At the r2SCAN with semicore states level, an O atom (bonded to 2 In and 2 Zn at 1.99 to 2.27 Å) (the higher in coupling of 2 such) in amorphous In-Ga-Zn oxide (In:Ga:Zn = 5:1:3) (defect-free, quenched sample 5) (remark: such values missed their lab check; a learned potential made the glass) shows a C_Q(¹⁷O) of 1.80 MHz.